Relaxed structures from a DFT study of the bcc Mo(001) / 45.3 O atoms per nm² / bcc Mo(001) junction

They can include metastable forms and reference structures, such as a clean host or a free molecule. Learned potentials proposed many of the starting structures, and made any amorphous part.

The stack (Mo92O27), relaxed in r2SCAN under constraints:
119
Lattice="7.0454 0 0 2.8182 8.4545 0 0 0 41" pbc="T T F"
Mo 4.932 0.705 6.5
Mo 0.705 2.114 6.5
Mo 3.523 3.523 6.5
Mo 6.341 4.932 6.5
Mo 2.114 6.341 6.5
Mo 4.932 7.75 6.5
Mo 0 0 8.075
Mo 2.818 1.409 8.075
Mo 5.636 2.818 8.075
Mo 1.409 4.227 8.075
Mo 4.227 5.636 8.075
Mo 7.045 7.045 8.075
Mo 4.932 0.705 9.651
Mo 0.705 2.114 9.651
Mo 3.523 3.523 9.651
Mo 6.341 4.932 9.651
Mo 2.114 6.341 9.651
Mo 4.932 7.75 9.651
Mo 2.816 1.407 11.196
Mo 5.637 2.815 11.208
Mo 1.409 4.228 11.201
Mo 4.226 5.635 11.241
Mo 7.046 7.04 11.244
Mo 2.822 8.445 11.201
Mo 4.928 0.689 12.815
Mo 7.746 2.122 12.781
Mo 3.528 3.528 12.793
Mo 6.331 4.93 12.845
Mo 2.123 6.336 12.807
Mo 4.926 7.756 12.822
Mo 7.005 0.018 14.31
Mo 2.798 1.425 14.281
Mo 5.634 2.794 14.306
Mo 1.447 4.206 14.292
Mo 4.256 5.645 14.511
Mo 7.031 6.984 14.501
Mo 9.139 6.454 16.049
Mo 4.719 0.581 16.07
Mo 3.62 3.653 16.052
Mo 6.481 4.657 16.129
Mo 5.017 7.823 16.055
Mo 7.658 2.173 16.156
O 6.754 0.091 16.337
O 2.712 1.498 16.33
O 1.564 4.062 16.333
O 5.532 2.644 16.367
Mo 4.583 5.738 17.7
Mo 6.866 6.85 17.823
O 3.65 3.913 18.013
O 8.937 6.339 18.014
O 4.675 0.42 18.062
O 4.98 7.692 18.076
O 6.37 4.781 18.189
O 7.648 2.098 18.25
Mo 6.951 3.17 19.732
O 2.901 1.73 19.821
O 4.155 5.708 19.771
Mo 4.972 0.793 19.872
Mo 1.108 1.068 19.945
Mo 3.299 3.805 19.923
O 8.434 4.36 19.905
O 7.205 7.111 19.877
O 9.547 8.208 19.878
O 5.116 2.77 19.966
Mo 2.149 6.168 19.988
O 7.573 2.161 21.314
O 4.746 7.907 21.536
O 4.608 0.475 21.705
O 6.079 5.048 21.688
O 3.459 3.871 21.811
Mo 4.24 5.894 21.842
O 8.602 6.43 21.832
Mo 6.623 7.027 21.956
O 2.788 1.466 23.499
O 5.249 2.928 23.532
O 8.369 4.449 23.54
O 9.55 8.41 23.489
Mo 4.726 7.884 23.621
Mo 4.643 0.643 23.722
Mo 3.379 3.797 23.749
Mo 6.055 4.982 23.731
Mo 8.986 6.416 23.8
O 7.554 2.182 25.127
Mo 6.829 7.116 25.314
Mo 4.03 5.752 25.38
Mo 6.822 0.106 25.491
Mo 2.596 1.5 25.499
Mo 5.423 2.892 25.524
Mo 8.251 4.3 25.522
Mo 4.721 0.785 27.016
Mo 3.316 3.596 27.027
Mo 6.127 5.01 27.021
Mo 8.949 6.422 27.012
Mo 4.729 7.849 26.996
Mo 7.539 2.194 27.188
Mo 6.839 0.078 28.648
Mo 2.612 1.493 28.646
Mo 5.422 2.901 28.649
Mo 4.018 5.721 28.605
Mo 6.836 7.132 28.598
Mo 8.238 4.319 28.655
Mo 4.722 0.788 30.205
Mo 7.54 2.197 30.205
Mo 3.313 3.606 30.205
Mo 6.131 5.015 30.205
Mo 8.949 6.424 30.205
Mo 4.722 7.833 30.205
Mo 6.835 0.083 31.78
Mo 2.608 1.492 31.78
Mo 5.426 2.901 31.78
Mo 8.245 4.31 31.78
Mo 4.017 5.719 31.78
Mo 6.835 7.128 31.78
Mo 4.722 0.788 33.356
Mo 7.54 2.197 33.356
Mo 3.313 3.606 33.356
Mo 6.131 5.015 33.356
Mo 8.949 6.424 33.356
Mo 4.722 7.833 33.356

The stack (Mo91O27), relaxed in r2SCAN under constraints:
118
Lattice="7.0454 0 0 2.8182 8.4545 0 0 0 41" pbc="T T F"
Mo 4.932 0.705 6.5
Mo 0.705 2.114 6.5
Mo 3.523 3.523 6.5
Mo 6.341 4.932 6.5
Mo 2.114 6.341 6.5
Mo 4.932 7.75 6.5
Mo 0 0 8.075
Mo 2.818 1.409 8.075
Mo 5.636 2.818 8.075
Mo 1.409 4.227 8.075
Mo 4.227 5.636 8.075
Mo 7.045 7.045 8.075
Mo 4.932 0.705 9.651
Mo 0.705 2.114 9.651
Mo 3.523 3.523 9.651
Mo 6.341 4.932 9.651
Mo 2.114 6.341 9.651
Mo 4.932 7.75 9.651
Mo 0.011 0.004 11.185
Mo 2.82 1.41 11.19
Mo 5.633 2.818 11.19
Mo 8.443 4.225 11.192
Mo 4.23 5.634 11.246
Mo 7.042 7.047 11.243
Mo 4.907 0.7 12.804
Mo 0.707 2.114 12.794
Mo 3.545 3.532 12.813
Mo 6.347 4.931 12.824
Mo 9.157 6.341 12.837
Mo 4.929 7.747 12.826
Mo 2.842 1.398 14.269
Mo 5.609 2.827 14.265
Mo 1.45 4.251 14.286
Mo 9.824 8.437 14.263
Mo 4.264 5.669 14.523
Mo 7.003 7.018 14.515
Mo 4.93 0.571 16.035
Mo 2.139 6.33 16.046
Mo 3.553 3.64 16.051
Mo 6.429 4.727 16.085
Mo 4.83 7.965 16.088
O 3.052 1.432 16.287
O 5.431 2.792 16.28
O 1.547 4.323 16.317
O 9.747 8.363 16.286
Mo 6.716 6.876 17.709
Mo 4.431 5.767 17.804
O 4.838 0.262 17.999
O 2.364 6.327 18.021
O 3.708 3.815 18.067
O 6.316 4.92 18.115
O 4.936 7.813 18.135
O 0.795 2.131 18.387
Mo 1.494 1.083 19.804
O 7.122 6.971 19.775
Mo 5.175 0.42 19.895
O 3.345 1.428 19.901
O 5.541 2.498 19.86
Mo 3.481 3.411 19.88
O 1.702 4.473 19.922
O 4.063 5.559 19.87
O 2.858 8.306 19.925
Mo 7.342 3.163 19.968
Mo 9.124 6.508 19.98
O 0.847 2.052 21.382
O 6.502 4.788 21.543
O 3.824 3.754 21.698
O 5.176 7.64 21.68
O 4.959 0.338 21.789
O 2.658 6.255 21.828
Mo 4.631 5.662 21.949
Mo 7.013 6.792 21.853
O 3.183 1.306 23.522
O 5.634 2.758 23.495
O 1.703 4.282 23.487
O 2.886 8.243 23.53
Mo 6.513 4.802 23.62
Mo 5.052 0.445 23.736
Mo 3.781 3.595 23.722
Mo 5.185 7.711 23.722
Mo 2.289 6.271 23.797
O 0.878 2.052 25.12
Mo 4.422 5.573 25.313
Mo 7.222 6.938 25.357
Mo 3.009 1.34 25.514
Mo 5.832 2.731 25.492
Mo 1.609 4.129 25.487
Mo 2.999 8.391 25.514
Mo 5.115 0.638 27.019
Mo 3.711 3.45 27.01
Mo 6.522 4.843 26.991
Mo 2.3 6.268 27.005
Mo 5.123 7.681 27.013
Mo 0.892 2.041 27.181
Mo 3.01 1.335 28.641
Mo 5.82 2.742 28.639
Mo 1.593 4.158 28.642
Mo 4.414 5.558 28.592
Mo 7.232 6.969 28.597
Mo 3.012 8.37 28.647
Mo 5.119 0.63 30.198
Mo 0.891 2.039 30.198
Mo 3.71 3.448 30.198
Mo 6.528 4.857 30.198
Mo 2.301 6.266 30.198
Mo 5.119 7.675 30.198
Mo 3.005 1.334 31.774
Mo 5.823 2.743 31.774
Mo 1.596 4.152 31.774
Mo 4.414 5.561 31.774
Mo 7.232 6.97 31.774
Mo 3.005 8.38 31.774
Mo 5.119 0.63 33.349
Mo 0.891 2.039 33.349
Mo 3.71 3.448 33.349
Mo 6.528 4.857 33.349
Mo 2.301 6.266 33.349
Mo 5.119 7.675 33.349

The stack (Mo92O27), relaxed in r2SCAN under constraints:
119
Lattice="7.0454 0 0 2.8182 8.4545 0 0 0 41" pbc="T T F"
Mo 4.932 0.705 6.5
Mo 0.705 2.114 6.5
Mo 3.523 3.523 6.5
Mo 6.341 4.932 6.5
Mo 2.114 6.341 6.5
Mo 4.932 7.75 6.5
Mo 0 0 8.075
Mo 2.818 1.409 8.075
Mo 5.636 2.818 8.075
Mo 1.409 4.227 8.075
Mo 4.227 5.636 8.075
Mo 7.045 7.045 8.075
Mo 4.932 0.705 9.651
Mo 0.705 2.114 9.651
Mo 3.523 3.523 9.651
Mo 6.341 4.932 9.651
Mo 2.114 6.341 9.651
Mo 4.932 7.75 9.651
Mo 0.003 0 11.207
Mo 2.819 1.412 11.209
Mo 5.641 2.819 11.197
Mo 8.452 4.235 11.19
Mo 4.227 5.641 11.243
Mo 7.048 7.048 11.241
Mo 4.931 0.699 12.813
Mo 0.708 2.11 12.78
Mo 3.528 3.534 12.805
Mo 6.336 4.924 12.829
Mo 9.15 6.339 12.801
Mo 4.934 7.751 12.841
Mo 7.012 0.004 14.313
Mo 2.842 1.428 14.309
Mo 5.65 2.809 14.283
Mo 1.443 4.216 14.268
Mo 4.234 5.687 14.513
Mo 7.008 7.035 14.521
Mo 0.763 1.997 16.083
Mo 3.668 3.659 16.069
Mo 6.245 4.875 16.056
Mo 9.083 6.278 16.052
Mo 4.859 7.987 16.137
Mo 4.816 0.555 16.161
O 5.704 2.738 16.335
O 1.596 4.125 16.281
O 6.84 0.05 16.357
O 2.89 1.555 16.374
Mo 4.477 5.877 17.811
Mo 6.826 6.967 17.902
O 3.634 4.007 18.012
O 8.822 6.242 17.997
O 0.679 2.036 18.087
O 6.274 4.902 18.094
O 4.822 0.445 18.202
O 4.923 7.873 18.208
Mo 6.84 3.125 19.464
Mo 1.138 0.897 19.704
O 4.994 2.844 19.792
O 4.164 5.686 19.843
O 2.644 7.874 19.829
Mo 5.639 0.943 19.923
O 2.657 1.939 19.945
Mo 3.229 3.761 19.937
O 8.367 4.175 19.926
O 7.166 6.83 19.887
Mo 2.105 6.023 19.957
O 7.093 1.919 21.057
O 4.855 7.929 21.496
O 4.817 0.483 21.624
O 6.135 5.107 21.744
O 3.608 3.994 21.795
O 8.72 6.371 21.821
Mo 4.328 5.951 21.894
Mo 6.738 7.07 21.893
O 2.944 1.536 23.444
O 5.376 2.952 23.502
O 8.48 4.441 23.533
O 9.666 8.41 23.456
Mo 4.809 0.652 23.642
Mo 4.901 7.945 23.577
Mo 3.497 3.77 23.749
Mo 6.178 4.991 23.739
Mo 9.017 6.431 23.791
O 7.654 2.19 25.093
Mo 4.142 5.774 25.311
Mo 6.937 7.147 25.287
Mo 6.943 0.125 25.456
Mo 2.733 1.534 25.455
Mo 5.544 2.91 25.493
Mo 8.369 4.313 25.512
Mo 4.836 0.8 26.979
Mo 3.437 3.617 27.007
Mo 6.245 5.025 26.999
Mo 9.066 6.436 26.984
Mo 4.843 7.859 26.964
Mo 7.663 2.205 27.156
Mo 6.959 0.094 28.618
Mo 2.729 1.51 28.614
Mo 5.541 2.917 28.618
Mo 8.357 4.337 28.63
Mo 4.136 5.738 28.573
Mo 6.952 7.15 28.567
Mo 4.841 0.803 30.176
Mo 7.659 2.212 30.176
Mo 3.432 3.621 30.176
Mo 6.25 5.03 30.176
Mo 9.068 6.439 30.176
Mo 4.841 7.848 30.176
Mo 6.954 0.098 31.751
Mo 2.727 1.507 31.751
Mo 5.545 2.916 31.751
Mo 8.363 4.325 31.751
Mo 4.136 5.734 31.751
Mo 6.954 7.143 31.751
Mo 4.841 0.803 33.327
Mo 7.659 2.212 33.327
Mo 3.432 3.621 33.327
Mo 6.25 5.03 33.327
Mo 9.068 6.439 33.327
Mo 4.841 7.848 33.327

The stack (Mo90O27), relaxed in r2SCAN under constraints:
117
Lattice="7.0454 0 0 2.8182 8.4545 0 0 0 41" pbc="T T F"
Mo 4.932 0.705 6.5
Mo 0.705 2.114 6.5
Mo 3.523 3.523 6.5
Mo 6.341 4.932 6.5
Mo 2.114 6.341 6.5
Mo 4.932 7.75 6.5
Mo 0 0 8.075
Mo 2.818 1.409 8.075
Mo 5.636 2.818 8.075
Mo 1.409 4.227 8.075
Mo 4.227 5.636 8.075
Mo 7.045 7.045 8.075
Mo 4.932 0.705 9.651
Mo 0.705 2.114 9.651
Mo 3.523 3.523 9.651
Mo 6.341 4.932 9.651
Mo 2.114 6.341 9.651
Mo 4.932 7.75 9.651
Mo 0.012 0.006 11.186
Mo 2.819 1.412 11.2
Mo 5.633 2.814 11.189
Mo 8.448 4.218 11.191
Mo 4.223 5.632 11.21
Mo 7.042 7.052 11.235
Mo 4.925 0.72 12.836
Mo 0.706 2.113 12.816
Mo 3.542 3.519 12.808
Mo 6.336 4.92 12.818
Mo 2.116 6.337 12.824
Mo 4.926 7.75 12.819
Mo 2.854 1.384 14.308
Mo 5.599 2.853 14.292
Mo 1.421 4.254 14.296
Mo 4.269 5.651 14.331
Mo 9.842 8.401 14.292
Mo 7.042 7.046 14.424
Mo 4.997 0.55 16.116
Mo 3.449 3.57 16.089
Mo 6.399 5.039 16.133
Mo 8.979 6.335 16.057
Mo 5.125 7.812 16.184
O 3.093 1.377 16.318
O 5.419 2.91 16.282
O 8.407 4.359 16.312
O 2.803 8.225 16.296
O 4.41 5.714 16.372
O 3.474 3.68 18.039
Mo 6.978 6.978 17.965
O 5.047 0.461 18.143
O 8.952 6.386 18.059
O 6.514 5.175 18.154
O 5.306 7.888 18.228
O 0.925 2.139 18.449
Mo 3.553 3.851 19.821
Mo 1.468 1.018 19.897
O 5.405 2.841 19.87
O 4.36 5.697 19.901
Mo 2.442 6.18 19.891
O 2.879 8.205 19.896
Mo 5.255 0.861 19.95
O 3.27 1.641 19.981
Mo 7.264 3.104 19.969
O 1.622 4.384 19.969
O 7.518 7.135 20.023
O 0.917 2.079 21.423
O 6.475 4.986 21.7
O 5.146 7.815 21.658
O 5.012 0.417 21.769
O 3.807 3.937 21.789
O 2.392 6.343 21.817
Mo 4.628 5.824 22.001
Mo 6.988 6.982 22.015
O 3.216 1.441 23.545
O 5.585 2.873 23.542
O 1.665 4.382 23.535
O 2.902 8.393 23.531
Mo 6.534 4.883 23.744
Mo 5.071 7.909 23.72
Mo 5.111 0.627 23.785
Mo 3.692 3.705 23.761
Mo 2.316 6.373 23.791
Mo 4.422 5.701 25.328
Mo 7.19 7.075 25.316
Mo 0.139 0.024 25.548
Mo 3.019 1.436 25.554
Mo 5.772 2.883 25.554
Mo 1.605 4.299 25.553
Mo 5.086 0.75 27.014
Mo 0.875 2.159 27.026
Mo 3.708 3.57 27.015
Mo 6.514 4.977 27.002
Mo 2.284 6.387 26.995
Mo 5.103 7.796 26.997
Mo 0.182 0.051 28.64
Mo 2.99 1.456 28.635
Mo 5.804 2.863 28.634
Mo 1.567 4.269 28.641
Mo 4.399 5.679 28.583
Mo 7.215 7.095 28.582
Mo 5.103 0.751 30.174
Mo 0.875 2.16 30.174
Mo 3.694 3.569 30.174
Mo 6.512 4.978 30.174
Mo 2.285 6.387 30.174
Mo 5.103 7.796 30.174
Mo 0.171 0.046 31.749
Mo 2.989 1.455 31.749
Mo 5.807 2.864 31.749
Mo 1.58 4.273 31.749
Mo 4.398 5.682 31.749
Mo 7.216 7.092 31.749
Mo 5.103 0.751 33.325
Mo 0.875 2.16 33.325
Mo 3.694 3.569 33.325
Mo 6.512 4.978 33.325
Mo 2.285 6.387 33.325
Mo 5.103 7.796 33.325

The stack (Mo93O27), relaxed in r2SCAN under constraints:
120
Lattice="7.0454 0 0 2.8182 8.4545 0 0 0 41" pbc="T T F"
Mo 4.932 0.705 6.5
Mo 0.705 2.114 6.5
Mo 3.523 3.523 6.5
Mo 6.341 4.932 6.5
Mo 2.114 6.341 6.5
Mo 4.932 7.75 6.5
Mo 0 0 8.075
Mo 2.818 1.409 8.075
Mo 5.636 2.818 8.075
Mo 1.409 4.227 8.075
Mo 4.227 5.636 8.075
Mo 7.045 7.045 8.075
Mo 4.932 0.705 9.651
Mo 0.705 2.114 9.651
Mo 3.523 3.523 9.651
Mo 6.341 4.932 9.651
Mo 2.114 6.341 9.651
Mo 4.932 7.75 9.651
Mo 0.001 0.002 11.202
Mo 2.818 1.411 11.208
Mo 5.639 2.819 11.196
Mo 8.449 4.233 11.199
Mo 4.226 5.638 11.242
Mo 7.049 7.047 11.241
Mo 4.934 0.7 12.807
Mo 0.707 2.113 12.785
Mo 3.526 3.528 12.812
Mo 6.338 4.925 12.822
Mo 9.151 6.338 12.802
Mo 4.939 7.755 12.84
Mo 7.013 0.007 14.299
Mo 2.819 1.424 14.307
Mo 5.66 2.814 14.281
Mo 1.441 4.218 14.295
Mo 4.246 5.696 14.49
Mo 7.011 7.037 14.523
Mo 6.235 4.905 16.046
Mo 2.105 6.28 16.04
Mo 4.793 0.577 16.101
Mo 0.789 1.969 16.137
Mo 3.689 3.68 16.068
Mo 4.815 7.941 16.16
O 6.838 0.065 16.332
O 5.756 2.748 16.328
O 1.65 4.15 16.316
O 2.904 1.599 16.353
Mo 6.76 7 17.826
Mo 4.421 5.838 17.912
O 8.73 6.423 17.944
O 3.805 3.817 17.995
O 4.776 0.468 18.104
O 6.253 5.001 18.066
O 0.793 1.877 18.203
O 4.866 7.864 18.259
O 1.468 4.197 19.383
Mo 1.375 0.818 19.753
Mo 7.032 2.853 19.761
Mo 2.231 6.089 19.8
O 3.096 1.614 19.922
Mo 3.391 3.728 19.874
Mo 5.083 0.723 19.963
O 5.212 2.739 20.043
O 4.249 5.627 20.018
O 7.312 7.1 19.964
O 9.693 8.093 19.977
O 0.937 2.188 21.283
Mo 1.513 4.215 21.474
O 5.034 7.799 21.682
O 4.876 0.454 21.826
O 6.504 4.978 21.804
O 3.559 3.902 21.898
O 8.987 6.237 21.886
Mo 4.559 5.834 22.099
Mo 6.897 7.002 22.092
O 3.065 1.478 23.621
O 5.528 2.86 23.638
O 1.605 4.373 23.618
O 9.822 8.365 23.617
Mo 4.913 0.607 23.845
Mo 5.018 7.888 23.77
Mo 3.669 3.708 23.925
Mo 6.201 4.95 23.879
Mo 2.293 6.388 23.939
O 0.772 2.18 25.259
Mo 4.285 5.724 25.549
Mo 7.1 7.072 25.458
Mo 0.041 0.082 25.629
Mo 2.883 1.469 25.631
Mo 5.696 2.846 25.65
Mo 1.483 4.252 25.66
Mo 4.989 0.759 27.145
Mo 6.403 4.979 27.144
Mo 2.171 6.399 27.145
Mo 4.999 7.821 27.134
Mo 3.577 3.577 27.157
Mo 0.769 2.166 27.322
Mo 4.287 5.691 28.74
Mo 7.106 7.104 28.732
Mo 0.063 0.046 28.783
Mo 2.881 1.466 28.78
Mo 5.696 2.872 28.782
Mo 1.461 4.294 28.789
Mo 4.991 0.76 30.336
Mo 0.764 2.17 30.336
Mo 3.582 3.579 30.336
Mo 6.4 4.988 30.336
Mo 2.173 6.397 30.336
Mo 4.991 7.806 30.336
Mo 0.059 0.056 31.912
Mo 2.878 1.465 31.912
Mo 5.696 2.874 31.912
Mo 1.469 4.283 31.912
Mo 4.287 5.692 31.912
Mo 7.105 7.101 31.912
Mo 4.991 0.76 33.487
Mo 0.764 2.17 33.487
Mo 3.582 3.579 33.487
Mo 6.4 4.988 33.487
Mo 2.173 6.397 33.487
Mo 4.991 7.806 33.487

The stack (Mo90O27), relaxed in r2SCAN under constraints:
117
Lattice="7.0454 0 0 2.8182 8.4545 0 0 0 41" pbc="T T F"
Mo 4.932 0.705 6.5
Mo 0.705 2.114 6.5
Mo 3.523 3.523 6.5
Mo 6.341 4.932 6.5
Mo 2.114 6.341 6.5
Mo 4.932 7.75 6.5
Mo 0 0 8.075
Mo 2.818 1.409 8.075
Mo 5.636 2.818 8.075
Mo 1.409 4.227 8.075
Mo 4.227 5.636 8.075
Mo 7.045 7.045 8.075
Mo 4.932 0.705 9.651
Mo 0.705 2.114 9.651
Mo 3.523 3.523 9.651
Mo 6.341 4.932 9.651
Mo 2.114 6.341 9.651
Mo 4.932 7.75 9.651
Mo 7.044 0.002 11.201
Mo 2.829 1.416 11.196
Mo 5.639 2.822 11.194
Mo 8.453 4.229 11.2
Mo 4.216 5.628 11.195
Mo 7.043 7.038 11.241
Mo 4.93 0.704 12.802
Mo 7.732 2.118 12.807
Mo 3.528 3.529 12.818
Mo 6.346 4.93 12.839
Mo 9.158 6.34 12.811
Mo 4.934 7.743 12.837
Mo 7.009 0.009 14.286
Mo 2.832 1.403 14.303
Mo 5.688 2.777 14.306
Mo 8.427 4.222 14.286
Mo 4.249 5.707 14.322
Mo 7.014 7.054 14.509
Mo 9.002 6.224 16.041
Mo 4.888 0.649 16.079
Mo 0.884 1.986 16.13
Mo 6.334 5.007 16.112
Mo 4.936 7.991 16.145
O 6.939 0.018 16.314
O 2.972 1.443 16.338
O 5.94 2.592 16.296
O 8.249 4.216 16.301
O 4.179 6.014 16.303
Mo 6.88 7.012 17.846
O 3.65 3.729 17.921
O 8.864 6.389 17.99
O 4.959 0.431 18.082
O 6.404 5.195 18.079
O 0.891 2.032 18.242
O 5.201 7.96 18.2
Mo 3.553 3.769 19.598
Mo 1.476 0.91 19.738
O 5.413 2.762 19.769
O 1.621 4.316 19.793
O 4.285 5.667 19.822
Mo 2.374 6.141 19.801
Mo 5.24 0.811 19.887
O 3.254 1.64 19.88
Mo 7.279 3.019 19.884
O 7.449 7.097 19.921
O 2.802 8.155 19.852
O 0.901 1.987 21.281
O 5.102 7.766 21.54
O 6.444 4.924 21.596
O 4.949 0.361 21.683
O 3.799 3.913 21.678
O 2.294 6.271 21.718
Mo 4.591 5.76 21.9
Mo 6.941 6.922 21.915
O 3.169 1.386 23.437
O 5.55 2.814 23.432
O 1.628 4.313 23.428
O 2.85 8.331 23.425
Mo 3.661 3.648 23.641
Mo 6.506 4.815 23.64
Mo 5.022 7.86 23.606
Mo 5.061 0.57 23.691
Mo 2.271 6.31 23.689
Mo 4.384 5.639 25.216
Mo 7.147 7.012 25.211
Mo 2.976 1.375 25.447
Mo 5.735 2.82 25.448
Mo 1.569 4.234 25.446
Mo 2.916 8.417 25.443
Mo 5.045 0.686 26.909
Mo 0.834 2.097 26.92
Mo 3.67 3.507 26.908
Mo 6.474 4.915 26.895
Mo 2.245 6.324 26.888
Mo 5.061 7.733 26.89
Mo 2.95 1.393 28.528
Mo 5.764 2.8 28.529
Mo 1.527 4.207 28.534
Mo 4.359 5.616 28.477
Mo 7.174 7.032 28.476
Mo 2.959 8.443 28.534
Mo 5.062 0.688 30.068
Mo 0.834 2.097 30.068
Mo 3.653 3.506 30.068
Mo 6.471 4.915 30.068
Mo 2.244 6.324 30.068
Mo 5.062 7.733 30.068
Mo 2.948 1.393 31.644
Mo 5.766 2.802 31.644
Mo 1.539 4.211 31.644
Mo 4.357 5.62 31.644
Mo 7.175 7.029 31.644
Mo 2.948 8.438 31.644
Mo 5.062 0.688 33.219
Mo 0.834 2.097 33.219
Mo 3.653 3.506 33.219
Mo 6.471 4.915 33.219
Mo 2.244 6.324 33.219
Mo 5.062 7.733 33.219

The stack (Mo91O27), relaxed in r2SCAN under constraints:
118
Lattice="7.0454 0 0 2.8182 8.4545 0 0 0 41" pbc="T T F"
Mo 4.932 0.705 6.5
Mo 0.705 2.114 6.5
Mo 3.523 3.523 6.5
Mo 6.341 4.932 6.5
Mo 2.114 6.341 6.5
Mo 4.932 7.75 6.5
Mo 0 0 8.075
Mo 2.818 1.409 8.075
Mo 5.636 2.818 8.075
Mo 1.409 4.227 8.075
Mo 4.227 5.636 8.075
Mo 7.045 7.045 8.075
Mo 4.932 0.705 9.651
Mo 0.705 2.114 9.651
Mo 3.523 3.523 9.651
Mo 6.341 4.932 9.651
Mo 2.114 6.341 9.651
Mo 4.932 7.75 9.651
Mo 7.044 0.002 11.201
Mo 2.829 1.416 11.196
Mo 5.639 2.822 11.194
Mo 8.453 4.23 11.2
Mo 4.216 5.628 11.196
Mo 7.043 7.039 11.241
Mo 4.93 0.703 12.8
Mo 7.731 2.117 12.806
Mo 3.528 3.529 12.817
Mo 6.346 4.931 12.84
Mo 2.113 6.341 12.81
Mo 4.934 7.743 12.839
Mo 7.012 0.013 14.284
Mo 2.832 1.403 14.303
Mo 5.687 2.78 14.307
Mo 8.427 4.22 14.286
Mo 4.248 5.707 14.324
Mo 7.016 7.054 14.512
Mo 9.001 6.207 16.033
Mo 4.887 0.661 16.066
Mo 0.888 1.987 16.134
Mo 6.332 5.006 16.114
Mo 4.932 7.998 16.154
O 6.946 0.038 16.311
O 2.973 1.449 16.337
O 5.946 2.596 16.299
O 8.246 4.207 16.302
O 4.181 6.021 16.307
Mo 6.879 7.018 17.844
O 3.644 3.748 17.861
O 8.85 6.39 17.975
O 4.953 0.434 18.059
O 6.415 5.189 18.079
O 5.201 7.987 18.22
O 0.92 2.004 18.27
Mo 3.576 3.803 19.538
O 5.447 2.78 19.693
O 4.296 5.716 19.731
Mo 1.528 0.862 19.779
Mo 7.307 3.007 19.84
O 1.648 4.305 19.81
Mo 2.374 6.151 19.792
O 2.776 8.17 19.831
Mo 5.257 0.841 19.852
O 3.268 1.705 19.857
O 7.444 7.129 19.91
O 0.937 2.003 21.363
O 5.041 7.893 21.417
O 4.901 0.445 21.644
O 3.921 3.93 21.606
O 6.42 5.028 21.59
O 2.272 6.29 21.708
Mo 4.557 5.854 21.8
Mo 6.873 7.011 21.898
O 7.014 0.185 23.314
O 3.043 1.569 23.292
O 5.919 2.784 23.314
O 1.83 4.091 23.321
Mo 0.939 2.033 23.492
Mo 3.859 3.663 23.546
Mo 4.92 8.032 23.5
Mo 4.956 0.592 23.629
Mo 6.361 4.932 23.619
Mo 2.275 6.151 23.651
Mo 7.152 7.038 25.134
Mo 4.382 5.681 25.183
Mo 0.104 0.015 25.354
Mo 2.96 1.422 25.351
Mo 5.799 2.806 25.365
Mo 1.58 4.19 25.355
Mo 3.663 3.522 26.846
Mo 6.483 4.912 26.836
Mo 5.08 7.745 26.815
Mo 5.069 0.692 26.86
Mo 0.841 2.093 26.874
Mo 2.245 6.334 26.855
Mo 2.958 1.402 28.448
Mo 4.365 5.631 28.416
Mo 7.186 7.038 28.413
Mo 5.778 2.809 28.46
Mo 1.542 4.227 28.456
Mo 2.955 8.446 28.455
Mo 5.069 0.695 30.006
Mo 0.842 2.104 30.006
Mo 3.66 3.513 30.006
Mo 6.478 4.922 30.006
Mo 2.251 6.331 30.006
Mo 5.069 7.74 30.006
Mo 2.956 1.399 31.582
Mo 5.774 2.808 31.582
Mo 1.547 4.217 31.582
Mo 4.365 5.626 31.582
Mo 7.183 7.036 31.582
Mo 2.956 8.445 31.582
Mo 5.069 0.695 33.157
Mo 0.842 2.104 33.157
Mo 3.66 3.513 33.157
Mo 6.478 4.922 33.157
Mo 2.251 6.331 33.157
Mo 5.069 7.74 33.157
